We ran BEEF-vdW on the (1 0 1) surface plane of V5W4Ru [P4/mmm] (thickness t = 8.9 Å) (remark: doubtful: it includes the strain energy of another functional's geometry) and found that its surface energy σ is 3.48 J/m2.
When neutral antisite Pt on the Nb sublattice in Ta3Nb3Pt2 [R32] (32-atom simulation cell) is calculated with r²SCAN, the mean radial displacement of the defect's first coordination shell (positive outward) is -0.001 Å and the largest host-atom relaxation distance is 0.091 Å.
When a substitutional Pt impurity at the vanadium site in scheelite-type ScVO4 (site fraction 1/4) is calculated with r²SCAN, the total spin moment ms of the cell is 1 Bohr magnetons and the maximum local spin moment is 0.350 Bohr magnetons.
When BaSrTiSnO6 [F-43m] is calculated with r²SCAN (remark: doubtful: the cell and its end members may not have kept one structure), the excess enthalpy over a mechanical mixture of Fm-3m Ba2TiSnO6 and Fm-3m Sr2TiSnO6 is 5.412 meV per atom.